Q: What does ωB97X-D3(BJ) give for gaseous Se2 (name: diselenium)?
A: The Hirshfeld charge on each Se atom is 0.00 e and the Hirshfeld spin population on each Se atom is 1.